r2SCAN, averaged at 300 K predicts that CaSnN2 (R-3m) has an average effective mass of holes of 0.79 m0.

r2SCAN+rVV10, averaged at 300 K gives trigonal Ga<sub>2</sub>AsS<sub>2</sub> (P-3m1, no. 164) an average effective mass of holes of 0.71 m0.

r2SCAN+rVV10, averaged at 300 K predicts that Ag2ZnGeSe4 (I-4) has an average effective mass of holes of 0.55 m0.

r2SCAN+rVV10, averaged at 300 K gives AcCrS3 (R-3c) an average effective mass of holes of 0.39 m0.

r2SCAN+rVV10, averaged at 300 K gives cubic Mn<sub>4</sub>Se<sub>3</sub>S (Pm-3m, no. 221) an average effective mass of holes of 0.56 m0.

r2SCAN, averaged at 300 K gives Hg2O (C2/c) an average effective mass of holes of 0.54 m0.

a calculation of effective masses (r2SCAN on HSE06's structure, without spin-orbit coupling) gives BiTaO4 (C2/c) an average effective mass of holes of 0.83 m0, an electron DOS mass of 2.703 m0, a m*<sub>e</sub> along the lightest axis of 0.95 m0, a heaviest principal electron mass of 2.397 m0, an energy separation to the next conduction band at the CBM of 0.18 eV and a m*<sub>DOS</sub>,h of 1.488 m0.

r2SCAN+rVV10, averaged at 300 K gives orthorhombic In<sub>3</sub>P<sub>2</sub>SBr (Pmn2<sub>1</sub>, no. 31) an average effective mass of holes of 1.04 m0.

r2SCAN+rVV10, averaged at 300 K predicts that orthorhombic Sb<sub>2</sub>Se<sub>3</sub> has an average effective mass of holes of 0.91 m0.

r2SCAN+rVV10, averaged at 300 K gives monoclinic CaSn<sub>3</sub>GeTe<sub>5</sub> (Cm, no. 8) an average effective mass of holes of 0.12 m0.

r2SCAN, averaged at 300 K predicts that trigonal CdGa<sub>2</sub>I<sub>8</sub> (P-3, no. 147) has an average effective mass of holes of 4.44 m0.

r2SCAN+rVV10, averaged at 300 K predicts that orthorhombic K<sub>2</sub>CuSb (Cmcm, no. 63) has an average effective mass of holes of 1.88 m0.

r2SCAN, averaged at 300 K predicts that Rb2ZrO3 (Cmc21) has an average effective mass of holes of 2.50 m0.

r2SCAN+rVV10, averaged at 300 K predicts that orthorhombic ZrSnO<sub>4</sub> (Pmn2<sub>1</sub>, no. 31) has an average effective mass of holes of 1.80 m0.

r2SCAN, averaged at 300 K gives tetragonal Tl<sub>2</sub>MoSe<sub>4</sub> (I-42m, no. 121) an average effective mass of holes of 1.24 m0.

a calculation of effective masses (r2SCAN on HSE06+D3's structure, without spin-orbit coupling) predicts that BaCuScTe3 (Cmcm) has an average effective mass of holes of 0.34 m0, an electron DOS mass of 0.69 m0, a m*<sub>e</sub> along the lightest axis of 0.32 m0, a heaviest principal electron mass of 1.06 m0, an energy separation to the next conduction band at the CBM of 0.48 eV and a m*<sub>DOS</sub>,h of 0.38 m0.

r2SCAN, averaged at 300 K gives trigonal Mn<sub>2</sub>Ga<sub>2</sub>S<sub>5</sub> (P-3m1, no. 164) an average effective mass of holes of 1.04 m0.

r2SCAN+D4, averaged at 300 K gives monoclinic Li<sub>3</sub>H(OH)<sub>2</sub> (P2<sub>1</sub>/m, no. 11) an average effective mass of holes of 6.91 m0.

r2SCAN+rVV10, averaged at 300 K predicts that orthorhombic Sr<sub>2</sub>Pb (Pnma, no. 62) has an average effective mass of holes of 0.26 m0.

r2SCAN, averaged at 300 K gives monoclinic Li<sub>4</sub>FeSb<sub>2</sub> (Cm, no. 8) an average effective mass of holes of 0.61 m0.

r2SCAN+rVV10, averaged at 300 K predicts that tetragonal Tl<sub>2</sub>FeGaSe<sub>4</sub> (I-42m, no. 121) has an average effective mass of holes of 1.12 m0.

r2SCAN+rVV10, averaged at 300 K gives orthorhombic RbHgAuSe<sub>2</sub> (Pccm, no. 49) an average effective mass of holes of 1.54 m0.

r2SCAN, averaged at 300 K predicts that orthorhombic PbSnS<sub>2</sub> (Pmc2<sub>1</sub>, no. 26) has an average effective mass of holes of 0.49 m0.

r2SCAN+rVV10, averaged at 300 K predicts that triclinic PtRhSeBr<sub>5</sub> (P-1, no. 2) has an average effective mass of holes of 1.99 m0.